Simulation summary

Task: estimate the HSE06 result for Ge3SiSn6 in Imm2, No. 44 (under an applied pressure of 0.5 GPa).
Answer: calculated energy band gap 0.00 eV

Task: estimate the LDA result for Ga3SbSe2Te4 in Pm, No. 6.
Answer: calculated energy band gap 0.32 eV

Task: estimate the DD-r²SCANH result for C2H6Cl2SO in P2_1, No. 4 (under an applied pressure of 4 GPa).
Answer: calculated energy band gap 4.74 eV

Q: What does HSE06+D3(BJ) give for Hf2Se7Ta2Te in Pm, No. 6?
A: The calculated energy band gap is 0.00 eV.

Q: What does HSE06 give for AlFeNa2O4 in P2/m, No. 10?
A: The calculated energy band gap is 3.43 eV.

Q: What does PBEsol give for N2STi2 in Cmc2_1, No. 36 (+1% [001] uniaxial strain)?
A: The calculated energy band gap is 1.33 eV.

Task: estimate the PBEsol result for Ge3Y5 in P6_3/mcm, No. 193 (under an applied pressure of 6 GPa).
Answer: calculated energy band gap 0.00 eV
As measured, Ge3Y5 (P63/mcm) at ambient pressure has a band gap of 0 eV (metallic, no gap).

Q: What does HSE12 give for Fe2Pt5Zn in I4/mmm, No. 139 (nonmagnetic calculation)?
A: The calculated energy band gap is 0.00 eV.

Q: What does HSE06 give for Hg3Se4Zn in Amm2, No. 38 (+1.5% biaxial strain parallel to (100))?
A: The calculated energy band gap is 0.19 eV.

Q: What does r²SCAN give for In2NSb in R3m, No. 160?
A: The calculated energy band gap is 0.00 eV.

Q: What does WC give for Ce4CuIn2Pt3 in Amm2, No. 38?
A: The calculated energy band gap is 0.00 eV.

Q: What does HSE06 give for InNiSc2 in P4/mmm, No. 123?
A: The calculated energy band gap is 0.00 eV.